- beta-Si₃N₄ (space group P6₃/m), V_N-Hᵢ pair, at the N site with 3 Si neighbors (average distance 1.73 Å), spin moment 0 μB in the 0 charge state and 1 μB in the -1 charge state, with the -1 charge state in a metastable structure: HISS (remark: one charge is never the lowest (negative U); such values missed their lab check) spectral width of the emission at T = 0 K (h⁺ capture, initial q = -1) 0.57 eV
- 4H-SiC (space group P6₃mc), Sc_Si-Sc_Si pair, kk configuration on Si sites, total magnetic moment 1 μ_B for q = -1 and 0 μ_B for q = -2: DD-r2SCAN (remark: the pair isn't bound at some charges; such values missed their lab check) emission FWHM at 0 K for electron capture in charge state -1 0.40 eV, spectral width of the emission at T = 0 K (h⁺ capture, initial q = -2) 0.36 eV
- wurtzite GaN (space group P6₃mc), Ge_Ga-V_Ga pair, total magnetization (μB): 3 for q = +1, 2 for q = 0: DD-r2SCAN (remark: the spin is unsure; such values missed their lab check) spectral width of the emission at T = 0 K (h⁺ capture, initial q = 0) 0.40 eV
- BN (space group F4̄3m), Cr_B, total magnetization (μB): 3 for q = 0, 4 for q = -1: HSE06 (remark: such values missed their lab check) emission FWHM at 0 K for electron capture in charge state 0 0.51 eV, spectral width of the emission at T = 0 K (h⁺ capture, initial q = -1) 0.53 eV
- diamond (C), Mg_C-V_C pair, net magnetization 0 μB (q = 0), 1 μB (q = -1), metastable geometry for q = -1: HSE06 (remark: may be a broken-symmetry spin state; such values missed their lab check) spectral width of the emission at T = 0 K (h⁺ capture, initial q = -1) 0.25 eV
- w-AlN, Cl_N, total magnetization (μB): 0 for q = 0, 1 for q = -1: HISS (remark: such values missed their lab check) spectral width of the emission at T = 0 K (h⁺ capture, initial q = -1) 0.56 eV
- monoclinic HfO₂, Si_Hf-W_Hf pair, net magnetization 1 μB (q = +1), 2 μB (q = 0), metastable geometry for q = 0: HISS (remark: such values missed their lab check) emission FWHM at 0 K for electron capture in charge state +1 0.59 eV
- alpha-Al2O3 (space group R-3c), Ga on Al's site next to a vacancy of O, net spin 1 μB at charge +1 and 0 μB at charge 0: HSE06 (remark: one charge is never the lowest (negative U); such values missed their lab check) emission FWHM at 0 K for electron capture in charge state +1 0.65 eV, spectral width of the emission at T = 0 K (h⁺ capture, initial q = 0) 0.64 eV
- zinc-blende GaAs, As_Ga-Hᵢ pair, net magnetization 0 μB (q = +1), 1 μB (q = 0), metastable geometry for q = +1: HSE06 (remark: one charge is never the lowest (negative U); such values missed their lab check) emission FWHM at 0 K for electron capture in charge state +1 0.13 eV, spectral width of the emission at T = 0 K (h⁺ capture, initial q = 0) 0.12 eV
- c-Si, Zn_Si-Fᵢ pair, total magnetization (μB): 1 for q = 0, 0 for q = -1: HISS (remark: such values missed their lab check) emission FWHM at 0 K for electron capture in charge state 0 0.18 eV, spectral width of the emission at T = 0 K (h⁺ capture, initial q = -1) 0.14 eV
- monoclinic ZrO₂ (space group P2₁/c), Se_O, O site with 3 Zr ligands, mean bond length 2.09 Å, net spin moment 1 μB when the charge is +1 and 0 μB when it is 0: HISS (remark: it has rearranged away from the named sites; one charge is never the lowest (negative U); such values missed their lab check) emission FWHM at 0 K for electron capture in charge state +1 0.57 eV
- HfZrO₄ (space group Pc), C_O-Hᵢ pair, at an O site coordinated by 1 Hf and 2 Zr (mean distance 2.11 Å), magnetic moment 0 μB in charge state +1 and 1 μB in charge state 0: DD-r2SCAN (remark: a lower electronic state was found; one charge is never the lowest (negative U); one vibration describes it poorly; the host also self-traps holes; such values missed their lab check) spectral width of the emission at T = 0 K (h⁺ capture, initial q = 0) 0.48 eV